[ωB97M-V//r2SCAN+rVV10] ZrI4 on the (101) face of low-cristobalite SiO2 bearing 4.9 single silanol groups per nm², coverage 0.61 per nm², intact (remark: the same calculation in r2SCAN+rVV10 missed its lab check): adsorption energy (negative if bound) = -1.17 eV
[HSE06-D3//r2SCAN+rVV10] AlMeCl2 adsorbed on fluorinated α-Al2O3(0001), with 15.3 bridging F per nm², coverage 0.73 per nm², intact (remark: not checked against measurements; counts from the monomer, though the vapour can be largely dimers): adsorption energy (negative if bound) = -0.53 eV
[vdW-DF2] AlH3(NMe3) adsorbed on bare Ru(0001), coverage 0.99 per nm², intact (remark: the same calculation in r2SCAN+rVV10 missed its lab check): adsorption energy (negative if bound) = -2.80 eV
[rev-vdW-DF2] SiH4 on Si-terminated CoSi2(111) with 3.6 preadsorbed CO per nm², 1.12 nm² cell (remark: this method missed its lab check on clean surfaces): adsorption energy E_ads (negative = bound) = -0.28 eV, shift in adsorption energy vs. the clean surface (positive if weaker) = -0.07 eV
[HSE06-D3//r2SCAN+rVV10] HfCl4 adsorbed on fluorinated monoclinic ZrO2(001), with 7.5 bridging F per nm², coverage 0.93 per nm², intact (remark: not checked against measurements): adsorption energy (negative if bound) = -2.60 eV
[rev-vdW-DF2//r2SCAN+rVV10] EtOH adsorbed on Si(111), with one H on each top Si atom, coverage 0.87 per nm², intact (remark: not checked against measurements): adsorption energy (negative if bound) = -0.21 eV
[optB88-vdW//rev-vdW-DF2] atomic I adsorbed on Al/Ni-terminated NiAl(110) precovered with 3.2 I per nm², 0.94 nm² cell (remark: the same calculation in rev-vdW-DF2 missed its lab check on clean surfaces): adsorption energy E_ads (negative = bound) = -2.76 eV, shift in adsorption energy vs. the clean surface (positive if weaker) = -0.09 eV
[RPBE//rev-vdW-DF2] adsorbed AlFI2 on Al-terminated Al3Ti(110) (remark: the same calculation in rev-vdW-DF2 missed its lab check): adsorption energy E_ads (negative = bound) = -1.49 eV, formation energy (reference phases: Al(s), HF(g), HI(g), H2(g)) = -4.44 eV
[ωB97M-V//r2SCAN+rVV10] Sn(NMe2)4 adsorbed on fluorinated monoclinic HfO2(001), with 7.6 bridging F per nm², coverage 0.95 per nm², intact (remark: not checked against measurements; one of several forms of this termination; the surface is metastable, as it has a lower form): adsorption energy (negative if bound) = -3.18 eV
[rev-vdW-DF2] atomic Cl adsorbed on TiN(111), with a full layer of F in the places of the next N, coverage 1.08 per nm² (remark: not checked against measurements; an idealized termination; a bond of the surface opens): adsorption energy (negative if bound) = -2.49 eV, adsorption energy per half Cl2 molecule consumed, free Cl2 as reference = -1.08 eV
[r2SCAN+rVV10//rev-vdW-DF2] Mo(N(CH3)2)4 adsorbed on Mo(110) precovered with 3.4 C2H5 per nm², 1.75 nm² cell (remark: the same calculation in rev-vdW-DF2 missed its lab check on clean surfaces): adsorption energy E_ads (negative = bound) = -2.66 eV
[RPBE-D3//r2SCAN+rVV10] SiMe3(NMe2) adsorbed on bare Si0.5Ge0.5(100), with buckled dimers (p(2×2)), coverage 0.82 per nm², intact (remark: the same calculation in r2SCAN+rVV10 missed its lab check; one random arrangement of the alloy): adsorption energy (negative if bound) = -1.17 eV
[r2SCAN+rVV10] NF3 adsorbed on amorphous Si3N4 with 4.3 NH2 and 4.3 NH per nm², coverage 0.86 per nm², intact (remark: not checked against measurements; one small patch, and a learned potential made the glass; the surface is metastable, as it has a lower form; at best metastable, as a reacted form is lower in r2SCAN+rVV10): adsorption energy (negative if bound) = -0.30 eV
[RPBE-D3//r2SCAN+rVV10] N2 adsorbed on H-terminated Ge(100)-(2×1) with one H per dimer atom, coverage 0.78 per nm², intact (remark: not checked against measurements): adsorption energy (negative if bound) = -0.11 eV
[rev-vdW-DF2] TiBr4/RuAl(110) adsorption system with a bare substrate, coverage 1.00 per nm², intact (remark: the same calculation in r2SCAN+rVV10 missed its lab check; partly dissociated, with a bond stretched by over 18%; at best metastable, as a reacted form is lower in r2SCAN+rVV10): adsorption energy (negative if bound) = -3.54 eV
[RPBE-D3//r2SCAN+rVV10] H2O2 adsorbed on hydroxylated wurtzite ZnO(10-10), with 3.0 terminal OH, 3.0 bridging OH and 3.0 H2O per nm², coverage 0.75 per nm², intact (remark: not checked against measurements): adsorption energy (negative if bound) = -0.68 eV
[rev-vdW-DF2] CHF3 adsorbed on bare Ir(111), coverage 0.98 per nm², intact (remark: the same calculation in r2SCAN+rVV10 missed its lab check): adsorption energy (negative if bound) = -0.18 eV
[CCSD(T)-corrected RPA+rSE//r2SCAN+rVV10] HF adsorbed on 4H-SiC(0001) with monolayer H termination of the top Si atoms, coverage 1.02 per nm², intact (remark: not checked against measurements): adsorption energy (negative if bound) = -0.07 eV